First-principles data

Task: estimate the r²SCAN result for a gold-for-silicon substitution in 3C-silicon carbide (remark: the spin is unsure).
Answer: no. of unpaired e⁻ (charge +1) 2, no. of unpaired e⁻ (charge 0) 3, no. of unpaired e⁻ (charge -1) 2, Au local moment for q = +1 (PAW sphere) 0.36 Bohr magnetons, Au local moment for q = 0 (PAW sphere) 0.54 Bohr magnetons and Au local moment for q = -1 (PAW sphere) 0.39 Bohr magnetons

Q: What does r²SCAN give for tantalum in an interstitial position in trigonal lithium niobate (remark: the spin is unsure; a lower state may be missing; the guest may have taken a host atom's site)?
A: The no. of unpaired e⁻ (charge +5) is 0.0.

Task: estimate the r²SCAN result for a substitutional oxygen atom in carbon (Fd-3m, No. 227) (remark: the spin is unsure).
Answer: no. of unpaired e⁻ (charge +2) 0.0, no. of unpaired e⁻ (charge +1) 1, no. of unpaired e⁻ (charge -1) 1, no. of unpaired e⁻ (charge -2) 0.0, O local moment for q = +1 (PAW sphere) 0.07 Bohr magnetons and O local moment for q = -1 (PAW sphere) 0.09 Bohr magnetons

Task: estimate the r²SCAN result for Si on N's site in wurtzite GaN (P63mc) (remark: the spin is unsure).
Answer: no. of unpaired e⁻ (charge +5) 0.0, no. of unpaired e⁻ (charge +2) 3, no. of unpaired e⁻ (charge +1) 2, no. of unpaired e⁻ (charge 0) 1, no. of unpaired e⁻ (charge -1) 0.0 and Si local moment for q = +2 (PAW sphere) 0.59 Bohr magnetons

Q: What does r2SCAN+rVV10 give for hydrogen in an interstitial position in 2H-molybdenum diselenide (P63/mmc, No. 194)?
A: The no. of unpaired e⁻ (charge +1) is 0.0, the no. of unpaired e⁻ (charge 0) is 1, the no. of unpaired e⁻ (charge -1) is 0.0 and the H local moment for q = 0 (PAW sphere) is -0.01 Bohr magnetons.

Task: estimate the r²SCAN result for interstitial Ta in InAl7N8 (Cm) (an ordered alloy) (remark: the spin is unsure; a lower state may be missing).
Answer: no. of unpaired e⁻ (charge +5) 0.0, no. of unpaired e⁻ (charge +4) 1, no. of unpaired e⁻ (charge +1) 2 and no. of unpaired e⁻ (charge 0) 1

Task: estimate the r²SCAN result for chlorine in an interstitial position in silicon carbodiimide nitride (Aea2, No. 41) (remark: the spin is unsure; a lower state may be missing).
Answer: no. of unpaired e⁻ (charge +1) 0.0, no. of unpaired e⁻ (charge 0) 1, no. of unpaired e⁻ (charge -1) 0.0 and Cl local moment for q = 0 (PAW sphere) 0.48 Bohr magnetons

Task: estimate the r²SCAN result for phosphorus in an interstitial position in wurtzite aluminum nitride (remark: the spin is unsure; a lower state may be missing).
Answer: no. of unpaired e⁻ (charge +5) 0.0, no. of unpaired e⁻ (charge +3) 0.0, no. of unpaired e⁻ (charge +1) 0.0, no. of unpaired e⁻ (charge 0) 1, no. of unpaired e⁻ (charge -1) 0.0 and P local moment for q = 0 (PAW sphere) 0.30 Bohr magnetons

Q: What does r2SCAN+rVV10 give for Co on Ge's site in alpha-GeTe (R3m)?
A: The no. of unpaired e⁻ (charge 0) is 3, the no. of unpaired e⁻ (charge -1) is 2, the no. of unpaired e⁻ (charge -3) is 0.0, the Co local moment for q = 0 (PAW sphere) is 2.35 Bohr magnetons and the Co local moment for q = -1 (PAW sphere) is 1.82 Bohr magnetons.

Q: What does r²SCAN give for an antimony-for-gallium substitution in zinc blende gallium arsenide?
A: The no. of unpaired e⁻ (charge +2) is 0.0, the no. of unpaired e⁻ (charge +1) is 1, the no. of unpaired e⁻ (charge 0) is 0.0 and the Sb local moment for q = +1 (PAW sphere) is 0.10 Bohr magnetons.

Q: What does r²SCAN give for a ruthenium-for-niobium substitution in B-niobium pentoxide (C2/c, No. 15) (remark: the spin is unsure)?
A: The no. of unpaired e⁻ (charge +3) is 0.0, the no. of unpaired e⁻ (charge +2) is 1, the no. of unpaired e⁻ (charge +1) is 2, the no. of unpaired e⁻ (charge 0) is 3, the no. of unpaired e⁻ (charge -1) is 2 and the no. of unpaired e⁻ (charge -2) is 1.

Q: What does r2SCAN+rVV10 give for a tantalum-for-hafnium substitution in 1T-hafnium disulfide (remark: the spin is unsure)?
A: The no. of unpaired e⁻ (charge +1) is 0.0, the no. of unpaired e⁻ (charge 0) is 1, the no. of unpaired e⁻ (charge -1) is 2 and the Ta local moment for q = -1 (PAW sphere) is 0.70 Bohr magnetons.

Q: What does r2SCAN+rVV10 give for molybdenum in an interstitial position in wurtzite cadmium sulfide (remark: the spin is unsure; a lower state may be missing)?
A: The no. of unpaired e⁻ (charge +3) is 3, the no. of unpaired e⁻ (charge +1) is 5, the no. of unpaired e⁻ (charge 0) is 4, the Mo local moment for q = +3 (PAW sphere) is 2.54 Bohr magnetons, the Mo local moment for q = +1 (PAW sphere) is 3.59 Bohr magnetons and the Mo local moment for q = 0 (PAW sphere) is 3.08 Bohr magnetons.

Q: What does r²SCAN give for fluorine in an interstitial position in tungsten trioxide (P21/c, No. 14) (remark: the spin is unsure; a lower state may be missing; the guest may have taken a host atom's site)?
A: The no. of unpaired e⁻ (charge +3) is 0.0.

Q: What does r²SCAN give for Zr on Ta's site in B-Ta2O5 (C2/c)?
A: The no. of unpaired e⁻ (charge +1) is 0.0, the no. of unpaired e⁻ (charge 0) is 1 and the no. of unpaired e⁻ (charge -1) is 0.0.

Task: estimate the r²SCAN result for a lanthanum-for-aluminum substitution in zinc blende aluminum arsenide.
Answer: no. of unpaired e⁻ (charge +1) 1 and no. of unpaired e⁻ (charge 0) 0.0

Task: estimate the r²SCAN result for chromium in an interstitial position in ferroelectric orthorhombic hafnium oxide (remark: a lower state may be missing).
Answer: no. of unpaired e⁻ (charge +5) 1, no. of unpaired e⁻ (charge +4) 2, no. of unpaired e⁻ (charge +3) 3, no. of unpaired e⁻ (charge +2) 2, no. of unpaired e⁻ (charge +1) 1 and no. of unpaired e⁻ (charge 0) 0.0

Q: What does r²SCAN give for a tungsten-for-zirconium substitution in ferroelectric orthorhombic zirconia (remark: the spin is unsure)?
A: The no. of unpaired e⁻ (charge +2) is 0.0, the no. of unpaired e⁻ (charge +1) is 1, the no. of unpaired e⁻ (charge 0) is 2, the no. of unpaired e⁻ (charge -1) is 3, the no. of unpaired e⁻ (charge -3) is 1 and the no. of unpaired e⁻ (charge -4) is 0.0.

Q: What does r²SCAN give for a sodium-for-hafnium substitution in HZO (P21, No. 4) (atomically ordered alloy)?
A: The no. of unpaired e⁻ (charge +2) is 1, the no. of unpaired e⁻ (charge +1) is 0.0, the no. of unpaired e⁻ (charge 0) is 1, the no. of unpaired e⁻ (charge -1) is 0.0 and the no. of unpaired e⁻ (charge -3) is 0.0.

Q: What does r²SCAN give for titanium in an interstitial position in zinc blende aluminum phosphide (remark: the spin is unsure; a lower state may be missing)?
A: The no. of unpaired e⁻ (charge +4) is 0.0, the no. of unpaired e⁻ (charge +3) is 1, the no. of unpaired e⁻ (charge +2) is 2, the no. of unpaired e⁻ (charge +1) is 3, the Ti local moment for q = +3 (PAW sphere) is 0.65 Bohr magnetons and the Ti local moment for q = +2 (PAW sphere) is 1.39 Bohr magnetons.

Task: estimate the r²SCAN result for a tungsten-for-titanium substitution in tetragonal perovskite barium titanate (remark: the perfect host is probably unstable at 0 K; the spin is unsure).
Answer: no. of unpaired e⁻ (charge +2) 0.0 and no. of unpaired e⁻ (charge +1) 1

Task: estimate the r²SCAN result for silver in an interstitial position in rock salt magnesium oxide (remark: the spin is unsure; a lower state may be missing).
Answer: no. of unpaired e⁻ (charge +3) 0.0, no. of unpaired e⁻ (charge +2) 1, no. of unpaired e⁻ (charge +1) 0.0, no. of unpaired e⁻ (charge 0) 1, no. of unpaired e⁻ (charge -1) 0.0 and Ag local moment for q = +2 (PAW sphere) 0.33 Bohr magnetons

Task: estimate the r²SCAN result for a scandium-for-silicon substitution in beta-silicon nitride (P63/m, No. 176).
Answer: no. of unpaired e⁻ (charge 0) 1, no. of unpaired e⁻ (charge -1) 0.0, no. of unpaired e⁻ (charge -2) 1 and Sc local moment for q = -2 (PAW sphere) 0.31 Bohr magnetons

Task: estimate the r²SCAN result for an arsenic-for-beryllium substitution in wurtzite beryllium oxide.
Answer: no. of unpaired e⁻ (charge -5) 0.0, As local moment for q = +2 (PAW sphere) 0.20 Bohr magnetons and As local moment for q = 0 (PAW sphere) 0.40 Bohr magnetons

Task: estimate the r2SCAN+rVV10 result for a zirconium-for-tungsten substitution in 2H-tungsten diselenide (remark: the spin is unsure).
Answer: no. of unpaired e⁻ (charge -1) 1, no. of unpaired e⁻ (charge -2) 0.0 and Zr local moment for q = -1 (PAW sphere) 0.09 Bohr magnetons

Q: What does r²SCAN give for Rh on Ti's site in anatase TiO2 (I41/amd) (remark: the spin is unsure)?
A: The no. of unpaired e⁻ (charge +3) is 2, the no. of unpaired e⁻ (charge +2) is 3, the no. of unpaired e⁻ (charge +1) is 2, the no. of unpaired e⁻ (charge 0) is 1, the no. of unpaired e⁻ (charge -1) is 0.0 and the Rh local moment for q = +3 (PAW sphere) is 0.89 Bohr magnetons.

Task: estimate the r²SCAN result for interstitial Cl in HfSiO4 (I41/amd) (remark: the spin is unsure; a lower state may be missing).
Answer: no. of unpaired e⁻ (charge +4) 1, no. of unpaired e⁻ (charge +3) 0.0, no. of unpaired e⁻ (charge +1) 0.0, no. of unpaired e⁻ (charge 0) 1 and no. of unpaired e⁻ (charge -1) 0.0

Q: What does r²SCAN give for a hydrogen-for-carbon substitution in boron carbide (Cm, No. 8) (substitutional site 2a, coordination number 4 with B ligands, mean bond length at the site 1.56 Å)?
A: The no. of unpaired e⁻ (charge +1) is 0.0, the no. of unpaired e⁻ (charge 0) is 1, the no. of unpaired e⁻ (charge -1) is 0.0 and the H local moment for q = 0 (PAW sphere) is 0.00 Bohr magnetons.

Task: estimate the r²SCAN result for a sulfur-for-fluorine substitution in calcium fluoride (Fm-3m, No. 225).
Answer: no. of unpaired e⁻ (charge +5) 0.0, no. of unpaired e⁻ (charge +3) 0.0, no. of unpaired e⁻ (charge +2) 1, no. of unpaired e⁻ (charge +1) 0.0, no. of unpaired e⁻ (charge 0) 1 and no. of unpaired e⁻ (charge -1) 0.0

Task: estimate the r2SCAN+rVV10 result for nitrogen in an interstitial position in 2H-tungsten disulfide (remark: the spin is unsure; a lower state may be missing).
Answer: no. of unpaired e⁻ (charge 0) 1, no. of unpaired e⁻ (charge -1) 0.0 and N local moment for q = 0 (PAW sphere) 0.04 Bohr magnetons

Task: estimate the r²SCAN result for a palladium-for-tin substitution in rutile tin dioxide (remark: the spin is unsure).
Answer: no. of unpaired e⁻ (charge +1) 1, no. of unpaired e⁻ (charge 0) 0.0 and Pd local moment for q = +1 (PAW sphere) 0.27 Bohr magnetons

Task: estimate the r2SCAN+rVV10 result for Bi on Mo's site in 2H-MoS2 (P63/mmc) (remark: the spin is unsure).
Answer: no. of unpaired e⁻ (charge +1) 0.0, no. of unpaired e⁻ (charge 0) 1, no. of unpaired e⁻ (charge -2) 1, no. of unpaired e⁻ (charge -3) 0.0, Bi local moment for q = 0 (PAW sphere) 0.02 Bohr magnetons and Bi local moment for q = -2 (PAW sphere) 0.01 Bohr magnetons